Task: estimate the DFT (r2SCAN) result for the (010) surface of Cs4GaAlBi4 [P21/m].
Answer: surface energy 0.2 J/m²

Q: What does r2SCAN+rVV10 give for the NaSc2PS2(0001) surface [P-3m1]?
A: The surface energy is 0.8 J/m².

Task: estimate the DFT (r2SCAN) result for the WC-type vanadium nitride(30-31) surface.
Answer: surface energy 3.3 J/m²

Q: What does DFT (r2SCAN) give for the Li2PdSi(1 1 3) surface [P42/mmc]?
A: The surface energy is 0.9 J/m².

Task: estimate the DFT (r2SCAN) result for the (310) surface of Zr2SiN4 [Fd-3m].
Answer: surface energy 1.1 J/m²

Q: What does DFT (r2SCAN) give for the (111) surface of Ta3MnFe8Al4 [Pm-3m] (remark: may be polar)?
A: The surface energy is 2.8 J/m².

Task: estimate the DFT-PBEsol result for the V3PN(1 3 0) surface [Cmcm].
Answer: surface energy 1.4 J/m²

Q: What does DFT (r2SCAN) give for the (112) surface of Ni11BeGe4 [I4/mmm] (no spin)?
A: The surface energy is 1.6 J/m².

Task: estimate the DFT (r2SCAN) result for the Nd14Cu2P6S7(10-12) surface [P63/mmc].
Answer: surface energy 1.5 J/m²

Q: What does DFT (r2SCAN) give for the InPb4Bi(0 3 1) surface [Amm2]?
A: The surface energy is 0.3 J/m².

Task: estimate the DFT (r2SCAN) result for the YCoC(0 0 1) surface [P42/mmc].
Answer: surface energy 2.2 J/m²

Q: What does r2SCAN+rVV10 give for the La3BiSe3(1 0 0) surface [Pm-3m] (remark: may be polar)?
A: The surface energy is 0.5 J/m².

Task: estimate the r2SCAN+rVV10 result for the NbRhGe(1 1 1) surface [F-43m] (remark: may be polar).
Answer: surface energy 2.4 J/m²

Q: What does DFT (r2SCAN) give for the ZnHf2Zr3Ta2O16(2 -1 1) surface [P1]?
A: The surface energy is 1.4 J/m².

Q: What does DFT (r2SCAN) give for the Cu2Hg3Ga2S2Cl6(1 1 -2) surface [C2/c]?
A: The surface energy is 0.1 J/m².

Task: estimate the DFT (r2SCAN) result for the CaLa2Th(BO3)4(0 1 0) surface [P-1].
Answer: surface energy 0.9 J/m²